Calculated properties

According to hybrid DFT (HSE06), C3H9Br2ISe (space group C2/c) has a calculated smallest direct gap of 3.551 eV.
At the DFT (r2SCAN) level, CaF6Se (space group C2/m) shows a threshold energy for strong absorption (10 per micrometer) of 5.065 eV, a R(589 nm) of 5.929 %, an index of refraction at 589 nm of 1.644, a 589 nm extinction coefficient of 0.000, an index of refraction at 193 nm of 1.169 and a 193 nm extinction coefficient of 0.000.
According to DFT (r2SCAN), simple cubic Bi has a mean density of states in a window of roughly ±0.2 eV centred on EF of 0.521 states/eV per atom and a Fermi velocity averaged over the Fermi surface of 17.81 10⁵ m/s.
At the DFT (r2SCAN) level, Nb3W4Mo (space group P4/mmm) shows a mean density of states in a window of roughly ±0.4 eV centred on EF of 0.519 states/eV per atom.
At the hybrid DFT (HSE06) level, HP-clinoenstatite MgO3Si (+2% equibiaxial strain in (100), other strain components zero) shows a calculated Eg of 6.29 eV. In experiments on unstrained MgO3Si (enstatite, Pbca), the band gap is 8.8 eV (300 K, normal-incidence specular reflectance).
According to hybrid DFT (HSE06), NaCu2VS4 (space group P-42m) (on the lattice of NaCu2VSe4) has a mean distance to the closest neighbouring atom of 2.312 Å and an avg. NN distance at the S site (3 neighbors) of 2.296 Å.
According to DFT (r2SCAN), CoRuSi (space group P4/nmm) (+3% equibiaxial strain in (001), other strain components zero) has a net spin moment of 0.56 Bohr magnetons per atom.
At the DFT (PBEsol) level, Zr4ZnCdC2 (space group P-6m2) shows a mean density of states in a window of roughly ±0.2 eV centred on EF of 0.749 states/eV per atom.
At the rMS-RPBEl level, Ag2GaSbTe4 (space group Fmm2) shows a mean density of states in a window of roughly ±0.4 eV centred on EF of 0.173 states/eV per atom.
At the LDA+U level, BaNiO2 (space group P3121) (spins up-up-down) shows a net spin moment of 0.17 Bohr magnetons per atom.
At the PET-OMat-S (machine-learned potential) level, CrNaTe2 (space group R-3m) (cell parameters taken from AgCrTe2) shows a C11 of 64.54 GPa, a C12 of 24.32 GPa, a C33 of 147.5 GPa and a C44 of -20.75 GPa.
According to PBEsol+D3, C16H11ClO (space group P1) (+1% equibiaxial strain in (001), other strain components zero) has a calculated Eg of 2.19 eV.
According to PBEsol+SOC, AgTa3 (space group Cmmm) (at 8 GPa) has a volume per atom of 16.7 Å³ per atom.
According to MACE-MPA-0 (machine-learned potential), Ni2PtCu4Al3 (space group P3m1) has a shear modulus (VRH average) of 32.91 GPa, a Young's modulus (Voigt–Reuss–Hill average) of 90.34 GPa, a C11 of 163.8 GPa, a C12 of 115.5 GPa, a C13 of 63.65 GPa and a C33 of 254.5 GPa.
At the DFT-LDA level, B2 PtTi (space group Pm-3m) shows a mean density of states in a window of roughly ±0.2 eV centred on EF of 1.415 states/eV per atom and a Fermi velocity averaged over the Fermi surface of 3.949 10⁵ m/s.
According to optB86b-vdW, In3Ti4V (space group I4/mmm) (+3% [100] uniaxial strain, lateral dimensions fixed) has a mean density of states in a window of roughly ±0.2 eV centred on EF of 0.671 states/eV per atom.